Simulation summary

r²SCAN gives interstitial B at the coherent twin boundary on (111) in Cu in Fm-3m (remark: not checked against measurements) a segregation energy for the most stable site in the planar fault, with negative values meaning binding of -0.071 eV.
r²SCAN gives one S atom replacing one C atom at the (4,2)-type single Shockley SF on (0001) in silicon carbide (SiC) in P6$_{3}$mc (6H polytype, Zhdanov numbers counted towards the Si face, charge 0) (remark: not checked against measurements; the charge may not stay on the guest; a lower structure may be missing) a segregation energy at the site closest to the fault plane (negative = bound) of -0.108 eV and a segregation energy at the lowest-energy site near the fault (negative = bound) of -0.433 eV.